Computed values

According to transition-state theory on ωB97M-V//r2SCAN+rVV10, HfCl4 adsorbed on a full inhibitor layer of trimethoxy(propyl)silane (bound by Si(nPr)(OMe)3 + H* → SiC5H13O2* + CH4O; 2.8 per nm²), less one molecule per cell, on a-SiO2 slab with 4.1 surface OH per nm² (A = 1.45 nm² per cell) (remark: not checked against measurements; one patch of a glass that a learned potential made; the slab has a lower form; with estimated vibrations) has an Arrhenius activation energy E_a,des for desorption of the intact molecule, T = 250 °C of 1.40 eV, a 150 °C rate constant for desorption as the intact molecule, as log10(k/s⁻¹) of 1.0, a 250 °C rate constant for desorption as the intact molecule, as log10(k/s⁻¹) of 4.2 and a 350 °C rate constant for desorption as the intact molecule, as log10(k/s⁻¹) of 6.3.

According to PBEsol, C15 LaPt2 (space group Fd-3m) (r2SCAN structure) has an areal ballistic conductance for transport normal to the (001) plane of 0.277 ×10¹⁵ S/m², an areal ballistic conductance for transport normal to the (110) plane of 0.289 ×10¹⁵ S/m² and an areal ballistic conductance for transport normal to the (111) plane of 0.294 ×10¹⁵ S/m².

According to r2SCAN+rVV10 with HSE06 band edges, Si on Mo's site in 2H-MoS2 (space group P63/mmc) (with the pure elements as reservoirs) (remark: not checked against measurements) has a defect formation energy at mid-gap of 3.95 eV and a most stable charge state with the Fermi level at midgap of -1 e.

According to LAK + Landauer transport, asymmetric Σ75 boundary between bcc Mo grains with (3 -4 0) and (2 -11 10) boundary planes, misorientation 52.2°, with an interstitial S atom (site ranked 3 of 93 by stability with a machine-learned interatomic potential (1 = most stable), 0.67 solute atoms/nm²) (remark: the same calculation in r2SCAN missed its lab check on pure metals' clean boundaries) has an excess specific resistance relative to the clean boundary of 0.041 fΩ m², a specific resistance of 1.04 fΩ m², an electron reflection coefficient R (mean), (3 -4 0) side incidence of 54.5 %, an electron reflection coefficient R (mean), (2 -11 10) side incidence of 53.8 % and an area-normalized Landauer conductance of 0.5208 ×10¹⁵ S/m².

At the CCSD(T)//ωB97X-D3(BJ) level, the gas-phase dissociative ionization e⁻ + BH(OtBu) → B(OtBu) + H⁺ + 2 e⁻ (remark: not checked against measurements) shows a thermochemical threshold at 0 K of 15.84 eV.

At the r2SCAN level, Mn_Ti at the coherent C54-TiSi2(001)/O-terminated SiO2(0001) (α-quartz) interface (substituting for Ti 1.3 Å from the interface plane, one solute atom per 0.59 nm², matched at 1:1 surface cells, rotated by 0.1°, SiO2 strained by -2.9% and -3.4%, with a the shortest axis and c the longest) (remark: not checked against measurements; an idealized interface, with no sites tried inside the SiO2) shows an E_seg vs. substitutional solute in bulk TiSi2 (E_seg < 0: segregation favored) of -0.46 eV.

At the r2SCAN+rVV10 level, an O atom (bonded to C, and to Si of the surface) of intact adsorbed CO on bare β-Si3N4(0001) (coverage 0.67 per nm²) (remark: the surface is metastable, as it has a lower form) shows a bond distance R(O–C) of 1.34 angstrom, an O(adsorbate)-Si(surface) bond distance of 1.80 angstrom and a height along the surface normal, measured from the adsorbate-free slab's topmost heavy atom of 1.0 angstrom.

According to PBE0-D3(BJ), the gas-phase reaction BH3 → BH2 + H has a B-H bond distance to the departing ligand in the reactant complex of 1.193 angstrom, a total Wiberg-Mayer bond order to the dissociating ligand of 1.00, a relaxed stretching force constant of the bond being broken of 381 N/m, a net charge on the dissociating ligand in the undissociated reactant from Bader analysis of -0.63 e and a vertical electronic dissociation energy (unrelaxed fragments) of 451 kJ/mol.

At the r2SCAN-D4//ωB97X-D3(BJ) level, gas-phase ligand exchange between SiHCl3 and AlH(CH3)2 to form SiH2Cl2 and Al(CH3)2Cl (remark: not checked against measurements) shows an enthalpy of reaction at 298 K of -79.9 kJ/mol.

According to rev-vdW-DF2, the Mo2N(001) slab (β phase, Mo/N termination) with Mo(H2O)N adsorbed (remark: this method missed its lab check) has a reaction energy to form it from solid molybdenum and gaseous NH3, H2O and H2 of 0.20 eV.

According to B3LYP-D4/C-PCM, the second intermediate in the aqueous cleavage of the Si-N bond of Si(NHSiH3)2F-NHSiH3 (a cluster model of silicon nitride) by two HF (3 further explicit waters, etchant at 1 mol/L, its parts already together, associative path; at this point: adduct) has a Si–N distance to the leaving group of 1.879 angstrom.

According to HSE06 on r2SCAN geometries, an O atom (bonded to 1 Ga and 3 Zn; 3.25 Å from the defect) at interstitial H (charge -1; as H on metal; nearest metals Zn at 1.7 Å, Zn at 1.7 Å, Zn at 2.9 Å, Ga at 3.0 Å and Zn at 3.3 Å) in amorphous mixed oxide of indium, gallium and zinc in the atomic proportions 1:3:6 (remark: such values missed their lab check; a learned potential made the glass; usually not the lowest form at this charge; includes a lasting rearrangement of the glass; the sign means little, as η is near 1) has a ¹⁷O quadrupolar coupling constant C_Q of -1.42 MHz.

According to rev-vdW-DF2, an ordered monolayer of the carboxylic acid C3H6O2 (R-COOH → RCOO* + ½ H2, R = ethyl) on bare Cu(100) substrate (Γ = 3.94 molecules nm⁻², 1/cell) (remark: not checked against measurements) has an energy of reaction per attached molecule starting from the unfunctionalised substrate and the gas (negative if downhill) of -1.02 eV, a reaction energy per unit area relative to the uncoated surface and gas-phase molecules (negative = favorable) of -4.0 eV/nm² and a bare-substrate work function of 4.81 eV.

At the LAK on r2SCAN geometries level, an O vacancy (charge +1; the missing O was bonded to 3 In and 1 Zn; nearest metals Zn at 1.8 Å, In at 2.1 Å, In at 2.2 Å, In at 2.8 Å and Zn at 3.0 Å) in amorphous mixed oxide of indium, gallium and zinc in the atomic proportions 5:1:3 (remark: not checked against measurements; a learned potential made the glass; it may ionize in a larger cell; this form is never the stable one in HSE06) shows a standard deviation σ of the entire In, Ga and H hyperfine pattern in ESR of 151.5 mT, a standard deviation of the complete electron paramagnetic resonance line shape from hyperfine coupling to all indium, gallium and hydrogen nuclei but the single largest contributor of 34.6 mT and an unpaired-spin participation ratio relative to the cell size (about 170 atoms) of 0.090.

At the B3LYP-D4/C-PCM with no outer waters level, [TiF2(OH)2(H2O)2]⁰(aq) (distorted octahedral, S = 0) shows a length of the O–H bond to the most positive H atom of 0.971 angstrom, a zero-point energy (ZPE) of 202.5 kJ/mol and a CN_Ti of 6.

At the rev-vdW-DF2 level, the surface reaction SiHCl_ads → SiCl_ads + H_ads on CoSi2(110), Co/Si termination shows a stretched Si-H bond length in the TS geometry (bond breaking) of 2.16 angstrom, an imaginary frequency of the transition state (magnitude, rigid slab) of 113 cm⁻¹, a q_ads(TS), net Bader charge of -0.09 e and a zero-point energy contribution to the forward activation barrier of -0.07 eV.

At the r2SCAN level, an O atom (bonded to 1 In and 2 Ga; 2.89 Å from the defect) at an O vacancy holding two H (charge +2; as one H on metal and a hydroxyl; the missing O was bonded to 3 In and 1 Zn; nearest metals Zn at 1.8 Å, In at 2.1 Å, In at 2.4 Å, In at 2.4 Å and Ga at 3.8 Å) in amorphous In-Ga-Zn oxide (In:Ga:Zn = 2:1:1) (remark: such values missed their lab check; a learned potential made the glass) shows a ¹⁷O quadrupolar coupling constant C_Q of 4.65 MHz and a η (EFG) of 0.28.

At the scalar-relativistic MP2 level, a single gas-phase pair of neutral Be and Mo atoms (lowest-lying state found, central collision (b = 0), energy in the centre-of-mass frame) (remark: not checked against measurements) shows a r_min(E = 1 eV) of 1.841 angstrom, a r_min(E = 3 eV) of 1.613 angstrom, a r_min(E = 10 eV) of 1.283 angstrom, a r_min(E = 30 eV) of 1.014 angstrom, a r_min(E = 100 eV) of 0.763 angstrom and a r_min(E = 300 eV) of 0.544 angstrom.

At the rev-vdW-DF2 level, Mo4O11 (space group #14) (remark: not checked against measurements; has imaginary modes; its phonons are doubtful) shows an enthalpy of formation at 298 K from solid Mo and O2 gas at 1 bar (harmonic approximation) of -2.071 eV atom⁻¹.

At the PBEsol level, Cd-substituted polar orthorhombic Hf0.5Zr0.5O2 with Cd on 6.25% of cation sites and 3.12% of the O sites vacant to compensate it (unstressed, one Hf15Zr15Cd2O62 SQS, +P to −P along the lowest unconstrained path located, 32 f.u. switched) (remark: not checked against measurements) shows a barrier height for polarization switching of 30.4 meV per formula unit.

At the PBEsol on r2SCAN+rVV10 geometries level, rutile-phase TiO2 with 1 magnesium substituted for titanium and 1 interstitial magnesium for every 8 formula units (minimum-energy configuration among those examined, no residual stress, sp. gr. P1, rutile parent-cell axes (a ≤ b)) (remark: this method missed its lab check) shows an optical dielectric constant along the a axis of 5.32, an ε_∞ along b of 5.21 and an ε_∞ along c of 6.27.

According to r2SCAN+rVV10, vacancy-compensated Be-doped Hf0.5Zr0.5O2 (monoclinic, P21/c) with 3.12% Be on cation sites and 1.56% vacancies on O sites (coherent with the (001) plane of the polar phase at +2% biaxial strain, in its own most stable orientation, one SQS supercell (Zr16Hf15BeO63)) has an average effective coordination number of Be of 3.0, a mean bond length around Be of 1.572 angstrom, an average effective coordination number of Hf of 6.6, a mean bond length around Hf of 2.121 angstrom, an average effective coordination number of Zr of 6.6 and a mean bond length around Zr of 2.135 angstrom.

According to transition-state theory on HSE06-D3(BJ)//r2SCAN+rVV10, Mo(CO)6 adsorbed on a full inhibitor layer of benzotriazole (bound by benzotriazole + OH* → C6H4N3* + H2O; 3.6 per nm²), less one molecule per cell, on a-Al2O3 slab with 7.2 surface OH per nm² (cell footprint 1.11 nm², gas pressure set to 10 Pa) (remark: not checked against measurements; one patch of a glass that a learned potential made; the slab has a lower form; with estimated vibrations) has a log10 of the equilibrium fractional coverage of the molecular (non-dissociated) precursor state at 250 °C, ignoring its reactions of -6.4.

According to r2SCAN on r2SCAN+rVV10 geometries, a C atom (bonded to 2 H and 2 C; 2.9 Å above the adsorbate-free surface's top heavy atom) of intact adsorbed BuSH on clean (100) surface of silicon with p(2×2) ordering of buckled dimers (θ = 0.85 nm⁻²) has a ground-state Bader charge of C of 0.08 e, a Bader charge on core-ionised C, counting the hole's positive charge of -1.08 e and an increase in the adsorbate's Bader electron population with the core hole (an overestimate of the charge transfer) of 0.15.

According to ωB97M-V/SMD//B3LYP-D4, the Sn-O bond-breaking step in wet etching of a tin-oxo resist by aqueous HF (cluster model Sn(CH3)(OH)2-OSn(OH)2CH3) (pathway with the entering group first bound to the metal, at 1 M etchant with 3 more explicit waters) (remark: this method missed its lab check; the metal has fewer neighbors than in many solids, so may react far more easily than its film; the metal may hold too few waters; ωB97M-V's barriers on metals are below measured ones; forms with a further bridge, which can be much lower, were left out) has a ΔG‡ component at 25 °C from the electronic energy in vacuum of 74.1 kJ/mol, an implicit solvation contribution to the free energy barrier at 25 °C of -27.9 kJ/mol, a zero-point vibrational energy (ZPVE) contribution to the Gibbs energy of activation at 25 °C of -5.2 kJ/mol, a thermal enthalpy contribution to the Gibbs free energy of activation at 25 °C of -6.2 kJ/mol and a −TΔS contribution to ΔG‡ at 25 °C of 12.2 kJ/mol.

At the r2SCAN level, Ni migration by the vacancy mechanism in Zr (space group P63/mmc) (on Zr's site, paired with a vacancy of Zr) shows a Ni magnetic moment at the saddle point of 0.0 Bohr magnetons, a relaxation volume at the saddle point of -19.4 Å3 and a shortest Ni–Zr separation in the transition-state geometry of 2.53 angstrom.

According to transition-state theory on rev-vdW-DF2//r2SCAN+rVV10, the reaction [C4H9N]H* + HfCl4 → [C4H9N]HfCl3* + HCl at a full inhibitor layer of butylamine (bound by BuNH2 → C4H10N* + ½ H2; 2.5 per nm²) on clean ruthenium (0001) surface (cell footprint 1.57 nm², gas pressure set to 10 Pa) (remark: not checked against measurements; from a constrained structure, not a true saddle; the products lie above the transition state; the separated products may be too high; with estimated vibrations) has a lg(r_net / s⁻¹) per site, competing pathways excluded, T = 150 °C of -13.2, a lg(r_net / s⁻¹) per site, competing pathways excluded, T = 250 °C of -10.3 and a lg(r_net / s⁻¹) per site, competing pathways excluded, T = 350 °C of -8.4.

At the PBEsol (partly with r2SCAN force constants) + T-matrix and Boltzmann transport level, a vacancy on P's site in zinc-blende indium phosphide (q = +3, defect density 1×10²⁰ cm⁻³, RTA at 300 K, without phonon-carrier scattering) (remark: the same calculation in r2SCAN missed its lab check on dopants that give free carriers; the defect's scattering is probably a little low; a lower structure may have been missed; this charge state may not be the stable one) shows an upper cutoff frequency for 50% of the cumulative phonon thermal conductivity of 0.75 THz and a phonon mean free path Λ corresponding to a normalized cumulative thermal conductivity of 50% of 430 nm.

At the ωB97M-V//r2SCAN+rVV10 level, the reaction InCl* + F* + SiCl4(g) → InCl2* + SiFCl3(g) at a top In atom (originally bonded to 6 F) on InF3(01-12) (surface area of 1.17 nm² per cell) (remark: not checked against measurements; a state may be metastable) shows a ligand uptake energy (negative = exothermic) of -0.52 eV.

At the B2GP-PLYP-D3(BJ)//ωB97X-D3(BJ) level, the gas-phase dissociative electron attachment e⁻ + WHF → WF⁻ + H (remark: not checked against measurements) shows a thermochemical threshold at 0 K of 1.83 eV.

According to HSE06 at r2SCAN's lattice, the H(i) defect in c-boron nitride (defect charge -1, point group C3v) has a d(H–B) at the defect of 1.176 angstrom.

At the B3LYP-D4/C-PCM level, the first transition state in the aqueous cleavage of the Ge-O bond of Ge(OH)3-OSiH3 (a cluster model of SiGe's oxide) by acid hydrolysis with H3O⁺ (3 further explicit waters, etchant at 1 mol/L, associative path; at this point: Ge-O forms) shows a Ge–O distance to the leaving group of 1.792 angstrom, a modulus of the imaginary frequency ω_i of 57 cm⁻¹, a length of the partially formed Ge-O bond of 2.565 angstrom and an angle θ between the incipient bond and the bond to the leaving group (LG) of 179 deg.